Computed values

IrRuO4 in #65 by r2SCAN+rVV10 => density 9.46 g/cm³, cohesive energy 5.40 eV/atom, states at Fermi level 0.344 per eV per atom
Ru2AuAgSe5 in #29 by r2SCAN+rVV10 => density 9.08 g/cm³, energy above competing phases 73 meV/atom, cohesive energy 4.09 eV/atom, states at Fermi level 0.17 per eV per atom
Ni9Ge in #123 by r2SCAN => density 9.29 g/cm³, energy above competing phases 17 meV/atom, cohesive energy 4.66 eV/atom, states at Fermi level 1.06 per eV per atom
Cu3YGe2 in #139 by r2SCAN => density 7.43 g/cm³, energy above competing phases 11 meV/atom, cohesive energy 4.38 eV/atom, states at Fermi level 0.24 per eV per atom
TiRu2P3 in Pnma by r2SCAN+rVV10 => density 6.75 g/cm³, energy above competing phases 98 meV/atom, cohesive energy 5.64 eV/atom, states at Fermi level 0.29 per eV per atom
SrMo2O5 in R3m by r2SCAN => density 6.23 g/cm³, energy above competing phases 55 meV/atom, cohesive energy 5.86 eV/atom, states at Fermi level 0.16 per eV per atom
Ir2PtO6 in #136 by r2SCAN => density 11.61 g/cm³, energy above competing phases 19 meV/atom, cohesive energy 4.93 eV/atom, states at Fermi level 0.31 per eV per atom
WAlSr3N5 in #15 by r2SCAN => density 5.48 g/cm³, energy above competing phases 44 meV/atom, cohesive energy 5.32 eV/atom
TiAsO3 in #14 by r2SCAN+U+rVV10 => density 4.46 g/cm³, energy above competing phases 79 meV/atom
Ti2VGa in Fm-3m by r2SCAN => density 5.76 g/cm³, energy above competing phases 61 meV/atom, cohesive energy 4.51 eV/atom, states at Fermi level 0.60 per eV per atom
CrSi2O5 in C2/m by r2SCAN+U => density 2.77 g/cm³, energy above competing phases 101 meV/atom
BiCd4NaAs4 in #10 by r2SCAN+rVV10 => density 6.71 g/cm³, energy above competing phases 24 meV/atom, cohesive energy 2.34 eV/atom
germanium(IV) nitride in #31 by r2SCAN => density 5.32 g/cm³, cohesive energy 4.47 eV/atom; vs observed: Ge3N4 (hexagonal): density = 5.25 g/cm³ (powder, 298 K)
Y5C3As in #63 by r2SCAN => density 5.24 g/cm³, cohesive energy 5.89 eV/atom, states at Fermi level 0.035 per eV per atom
In4As2S3 in P1 by r2SCAN+rVV10 => density 4.77 g/cm³, energy above competing phases 62 meV/atom, cohesive energy 3.41 eV/atom, states at Fermi level 0.01 per eV per atom
Mo2Cu2S5 in #2 by r2SCAN+rVV10 => density 5.19 g/cm³, energy above competing phases 31 meV/atom, cohesive energy 4.67 eV/atom, states at Fermi level 0.11 per eV per atom